Calculated properties

crystal	symmetry	method	result
ordered Cs₁.₅Rb₀.₅KBi	P3m1	r2SCAN	r2SCAN gap without SOC 0.35 eV
Pt2RhAl	Cmmm	r2SCAN	nearest-neighbour Pt–Al distance 2.71 angstrom; nearest-neighbour Pt–Rh distance 2.71 angstrom
Br3 I4 Nb3 S1	P3m1	r2SCAN+rVV10	electron mass m* in the basal (ab) plane 5.4 m_e; effective electron mass in the c direction 1.3 m_e
Ca1 Na2 Pu1 Se4	P2/m	r2SCAN+rVV10	hole effective mass along [10−1] 1.8 m_e; hole effective mass along [101] 3.0 m_e; hole effective mass along the b axis 17 m_e
P1 Sn1 Sr1	P4/nmm	r2SCAN+rVV10	ε_2^inter(0.5 eV) 2.0; ε_2^inter(0.75 eV) 1.8; ε_2^inter(1 eV) 2.4; ε_2^inter(1.25 eV) 8.1; ε_2^inter(1.5 eV) 8.2; ε_2^inter(2 eV) 9.8
RaMnF6	R-3m	r2SCAN+U shifted to the HSE06 gap	threshold energy for direct absorption of 1 per micrometer 5.65 eV; calculated absorption onset relative to the band gap 0.29 eV; threshold energy for direct absorption of 10 per micrometer 6.29 eV; α at 589 nm (direct transitions only) 0.00 per μm; ideal solar cell efficiency η (thickness L = 0.5 μm, direct absorption) 0.0 %
Cl4 Fr1 K1 Mn1	P2₁/m	r2SCAN+U+rVV10	V_zz(Mn) -1.39 ×10²¹ V/m²; asymmetry parameter η of the Mn EFG tensor 0.87; magnitude of e²qQ/h at the Mn site 11.1 MHz; frequency of the uppermost Mn NQR line 3.00 MHz
Ag1 Au2 Pt3	P-3m1	r2SCAN	interband ε_2 averaged over 800–2500 nm 34
O8 P2 Sn1 Sr1	P-3	r2SCAN	DOS effective mass m_d* of the conduction band 0.62 m_e; conduction-band effective DOS at 300 K 1.2e+19 per cm³; energy of the next conduction band above the lowest one 3.28 eV; hole effective mass 2.7 m_e; m_h* (DOS) 5.0 m_e; effective valence band density of states (300 K) 2.8e+20 per cm³
ZrNbAu	P4/nmm	r2SCAN	colour parameter L* 77; a* (CIELAB colour) 0.00; b* coordinate in CIELAB colour space -2; metric chroma C*_ab 2
Na2PbNiF8	Cmmm	r2SCAN+U	average electron effective mass 1.20 m_e
ordered Hg₀.₂₅Zn₀.₇₅Te	Pmn2₁	r2SCAN+rVV10	mean atoms-in-molecules (AIM) charge on Hg 0.17 e; mean atoms-in-molecules (AIM) charge on Zn 0.60 e; mean atoms-in-molecules (AIM) charge on Te -0.49 e